Calculated properties

Task: estimate the DFT-PBE result for BaPbZr2O6 (space group Pmm2, #25) (biaxial ε∥ = +1.5%, (100) plane).
Answer: calculated energy band gap 3.35 eV

Q: What does MS2 give for BaGa2Si2O8 (space group P-3, #147)?
A: The calculated energy band gap is 4.63 eV.

Task: estimate the revPBE+SOC result for Li3Pb (space group Fm-3m, #225).
Answer: calculated energy band gap 0.00 eV

Task: estimate the r2SCANh result for Al2TeSe (space group R3m).
Answer: calculated energy band gap 1.73 eV

Task: estimate the DFT-PBEsol result for Co3Ni3Cu2 (space group Pmm2) (+1% biaxial strain in the (100) plane).
Answer: calculated energy band gap 0.00 eV

Task: estimate the DFT (LDA) result for Ga2CS (space group P3m1).
Answer: calculated energy band gap 1.06 eV

Q: What does DFT-PBE give for rhombohedral bismuth ferrite?
A: The calculated energy band gap is 1.04 eV.

Q: What does DFT-PBE give for ordered Ge1.5Sn1.5N4 (space group Pm, #6) ([001] axis strained uniaxially by -2%)?
A: The calculated energy band gap is 0.55 eV.